Computed values

compound & space group & method & remark & energy of mixing from Ti3Pd3Ge2Si and Ti3Pt3Ge2Si in the P-62m structure [meV/atom] \\
\hline
Ti3PdPt2Ge2Si & Amm2 & LDA & doubtful: it includes the strain energy of another functional's geometry & -4.774 \\